{"formula": "an adatom of H on free-standing monolayer PdSe2 (pentagonal)", "xc": "DFT-HSE06", "remark": "such sites, shapes and spins missed their lab check", "H height above the top atomic layer in charge state 0 [angstrom]": 1.56, "q_Bader(H), charge state 0 [e]": -0.08, "total spin magnetisation (q = -1) [μB]": 0.0, "d(H–Se) to the nearest neighbour at q = -1 [angstrom]": 1.50, "H height above the top atomic layer in charge state -1 [angstrom]": 1.53, "q_Bader(H), charge state -1 [e]": -0.14}
{"formula": "vanadium on Mo's site beside an adatom of H in free-standing monolayer 2H-MoTe2", "xc": "DFT-HSE06", "remark": "the same atoms are lower as another defect; such sites, shapes and spins missed their lab check", "H height above the top atomic layer in charge state -2 [angstrom]": 1.34, "q_Bader(H), charge state -2 [e]": -0.23}